First-principles data

HSE06, with r2SCAN's spin-orbit correction gives CdMg₂Se₃ [Cmc2₁] (wavelength: 470, thickness: 500, diameter: 20, bias: 1.2, gap: HSE06, bands: semilocal) a computed photodiode E_g of 2.86 eV.
HSE06, without spin-orbit coupling predicts that B [Pnnm] has a computed photodiode E_g of 2.21 eV.
HSE06, with r2SCAN's spin-orbit correction predicts that ordered Mg₀.₂Zn₀.₈Te [P3m1] has a computed photodiode E_g of 1.96 eV.
HSE06, with r2SCAN's spin-orbit correction gives Mo₆ScNa₉O₂₄ [R-3] a computed photodiode E_g of 5.72 eV.
HSE06, with r2SCAN's spin-orbit correction gives Hg₂TeO₅ [Pna2₁] (wavelength: 248, thickness: 2000, diameter: 50, bias: 3, gap: HSE06, bands: semilocal, electron mobility: 100, permittivity: 15) (remark: with an input set by hand) a computed photodiode E_g of 1.85 eV.
HSE06, with r2SCAN's spin-orbit correction gives ordered Mg₀.₇₅Cd₀.₂₅O [Cmmm] a computed photodiode E_g of 4.02 eV.
HSE06, with r2SCAN's spin-orbit correction gives MgSrBaO₃ [C2/c] (wavelength: 213, thickness: 1200, diameter: 40, bias: 3, gap: HSE06, bands: semilocal) a computed photodiode E_g of 5.06 eV.
HSE06, with r2SCAN's spin-orbit correction predicts that Sr₂Si [Pnma] has a computed photodiode E_g of 0.70 eV.
HSE06, with r2SCAN's spin-orbit correction predicts that HfTeO₅ [C2/c] has a computed photodiode E_g of 4.04 eV.
HSE06, with r2SCAN's spin-orbit correction predicts that Bi₂PbSe₄ [R-3m] (wavelength: 780, thickness: 2500, diameter: 30, bias: 5, gap: HSE06, bands: semilocal, permittivity: 33.3) (remark: with an input set by hand) has a computed photodiode E_g of 0.27 eV.
HSE06, with r2SCAN's spin-orbit correction predicts that PbCsBr₃ [Pnma] has a computed photodiode E_g of 3.18 eV.
HSE06, with r2SCAN's spin-orbit correction gives K₅Te₃ [I4/m] (wavelength: 850, thickness: 1500, diameter: 30, bias: 3, gap: HSE06, bands: hse06, hole mobility: 1.5) (remark: with an input set by hand) a computed photodiode E_g of 0.80 eV.
HSE06, with r2SCAN's spin-orbit correction predicts that HfCa₂O₄ [Pbam] has a computed photodiode E_g of 5.46 eV.
HSE06, with r2SCAN's spin-orbit correction gives PdTeI₂ [P-1] a computed photodiode E_g of 0.50 eV.
HSE06, with r2SCAN's spin-orbit correction gives HfMgN₂ [I4₁/amd] a computed photodiode E_g of 1.72 eV.
HSE06, without spin-orbit coupling predicts that wurtzite ZnS [P6₃mc] has a computed photodiode E_g of 3.35 eV.
HSE06, with r2SCAN's spin-orbit correction gives Ca3BiN [P63/mmc] a computed photodiode E_g of 0.96 eV.
G0W0@r2SCAN, without spin-orbit coupling predicts that Sc₂ZnS₄ [Fd-3m] (wavelength: 470, thickness: 400, diameter: 20, bias: 0.8, gap: G0W0, bands: semilocal) has a computed photodiode E_g of 2.07 eV.
G0W0@r2SCAN, with r2SCAN's spin-orbit correction gives GeSe₂ [Fdd2] (wavelength: 470, thickness: 400, diameter: 20, bias: 0.8, gap: G0W0, bands: semilocal) a computed photodiode E_g of 3.00 eV.
HSE06, with r2SCAN's spin-orbit correction gives Sr2ZnS3 [Pnma] a computed photodiode E_g of 3.33 eV.
G0W0@r2SCAN, with r2SCAN's spin-orbit correction gives stannite ZnCu₂SiTe₄ (wavelength: 980, thickness: 1500, diameter: 30, bias: 3, gap: G0W0, bands: hse06) a computed photodiode E_g of 0.73 eV.
HSE06, with r2SCAN's spin-orbit correction predicts that AgAlS2 [P3m1] has a computed photodiode E_g of 2.84 eV.
HSE06, with r2SCAN's spin-orbit correction predicts that YLa₃O₆ [R-3] has a computed photodiode E_g of 5.38 eV.
HSE06, without spin-orbit coupling predicts that TbLiSe₂ [R-3m] (remark: 4f levels left out) has a computed photodiode E_g of 2.30 eV.
HSE06, with r2SCAN's spin-orbit correction predicts that Zr₂HfN₄ [Pnma] (wavelength: 430, thickness: 500, diameter: 20, bias: 1.2, gap: HSE06, bands: semilocal) has a computed photodiode E_g of 1.98 eV.
HSE06, without spin-orbit coupling predicts that Al₂CaO₄ [Fd-3m] has a computed photodiode E_g of 5.95 eV.
HSE06, with r2SCAN's spin-orbit correction gives Ag2ZnSnTe4 [I-4] a computed photodiode E_g of 0.70 eV.
HSE06, with r2SCAN's spin-orbit correction predicts that GaLa₂N₃ [C2/c] has a computed photodiode E_g of 2.62 eV.
HSE06, with r2SCAN's spin-orbit correction gives Ga₄GeSb₂Te [I-42m] a computed photodiode E_g of 0.60 eV.
HSE06, with r2SCAN's spin-orbit correction predicts that BiSe₂ [C2/m] has a computed photodiode E_g of 0.77 eV.
HSE06, with r2SCAN's spin-orbit correction gives K₂SnB₂O₆ [R-3m] (wavelength: 213, thickness: 1000, diameter: 30, bias: 2, gap: HSE06, bands: semilocal) a computed photodiode E_g of 4.31 eV.
HSE06, with r2SCAN's spin-orbit correction gives Cs₂Te [Pnma] a computed photodiode E_g of 2.67 eV.